MACE-MPA-0 (machine-learned potential) run on Si5CGe4 (space group No. 44), biaxially strained by +1.5% in the (001) plane, cell otherwise fixed (remark: without LO-TO splitting) finished: highest-frequency Γ mode without LO–TO splitting = 491 cm-1